Computed values

Q: What does PBEsol give for PbSi5C6 in P31m (remark: doubtful: it includes the strain energy of another functional's geometry)?
A: The formation energy is 0.09 eV per atom.